DFT results

Ga₂Ta₄C₃ (space group No. 164) | r2SCAN | calculated band gap 0.0 eV
Ga₄As₃P (space group No. 215), (210) surface plane | r2SCAN+rVV10 | surface energy 1.2 J/m²
CsYSe2 (space group R-3m), (10-14) surface | r2SCAN+rVV10 | surface energy 0.4 J/m²
AlFe₂ (space group No. 164) | r2SCAN | density 6.23 g/cm³ | energy above competing phases -23 meV/atom | cohesive energy 4.53 eV/atom | states at Fermi level 0.37 per eV per atom
ZnCo₂Sb (space group No. 164), (0001) surface plane | r2SCAN | surface energy 0.1 J/m²
ScMgNaGe₂Se₆ (space group No. 149) | r2SCAN+rVV10 | volume 25 Å³ per atom
BaNiC2 (space group P4/mmm), no spin | r2SCAN | density 4.31 g/cm³ | cohesive energy 5.60 eV/atom | states at Fermi level 0.131 per eV per atom
ZnCd₄Te₅ (space group No. 82), (120) surface plane | the study of adsorption in HSE06 (starting from r2SCAN+rVV10's structures) | adsorption energy of O by HSE06 2.09 eV | adsorption energy of S by HSE06 0.78 eV | adsorption energy of O less that of S by HSE06 1.31 eV